First-principles data

Calculations on Pd solute in the Σ19 (331)/[1-10] symmetrical tilt grain boundary of fcc Cu (areal solute density 1/1.11 nm⁻²) with GGA-PBEsol (remark: the same calculation in r2SCAN missed its lab check) yield an impurity segregation energy from substitutional solution in bulk copper, energetically most favourable site (negative if bound) of -0.19 eV.